r²SCAN+rVV10 predicts that a top Zr atom (originally bonded to 6 F; already out on the surface, 6.4 Å from its lattice site) carrying 2 NMe2 (the surface has 2 F fewer) on fluorinated (-111)-oriented slab of monoclinic ZrO₂ with 18.0 × 10¹⁴ fluorine atoms per cm² (rebuilt surface structure, A_cell = 1.33 nm²) (remark: includes a rearrangement of the surface; the surface has many rebuilt forms, and lower ones may exist; the surface is metastable, as it has a lower form) has a q_Bader(Zr) of 2.52 e, a total Bader charge on the ligands of -0.86 e, an outward shift of the Zr atom of -0.52 Å, a length of the shortest bond between Zr and a surface atom of 2.18 Å and a CN of Zr to the surface (remaining bonds, excluding ligands) of 4.